We ran HSE on Si on Mg's site in MgZnO2 (space group Pmc21) (an ordered alloy, with the pure elements as reservoirs) (remark: not checked against measurements) and found that its energy of defect formation with the Fermi level at the gap centre is -1.82 eV, its most stable charge state with the Fermi level at midgap is 2 e and its defect formation energy of the +2 charge state for E$_F$ at the valence band edge is -5.68 eV.